Q: What does r²SCAN give for the (11-20) surface of Sc4NiCu2Ga (R-3m) (11.4 Å film)?
A: The DOS within ~0.2 eV of E_F is 0.743 states/eV per atom.

Q: What does GGA-PBEsol give for a (111)-oriented surface of bcc Na (4.8 Å film) (remark: doubtful: the k-mesh, or the interpolation on it, may be too coarse)?
A: The work function Φ is 2.7 eV.
In the lab, Na (bcc, Im-3m) shows a work function of 2.75 eV.

Q: What does HSE06 give for Al4GaInSb6 (Pm)?
A: The computed widest band gap in the vicinity of the Fermi level is 1.361 eV and the computed ε(lowest unoccupied) − ε(highest occupied) is 1.361 eV.

Q: What does r2SCAN+rVV10 give for a (001)-oriented surface of GeSc2 (P4/nmm) (7.4 Å film)?
A: The work function Φ is 3.3 eV.

Q: What does optPBE-vdW give for a (100)-oriented surface of CuNiY (Pmma) (10.0 Å film)?
A: The work function Φ is 3.9 eV.

Task: estimate the HSE06 result for a (11-20)-oriented surface of AsBaPd (P-6m2) (6.5 Å film).
Answer: DOS within ~0.2 eV of E_F 0.441 states/eV per atom

Q: What does GGA-PBEsol give for AgPd2Zn (P4/mmm)?
A: The compression modulus is 159 GPa.

Task: estimate the GGA-PBEsol result for the (10-11) surface of YAlSi2 (P-3m1) (16.9 Å film).
Answer: DOS within ~0.2 eV of E_F 0.364 states/eV per atom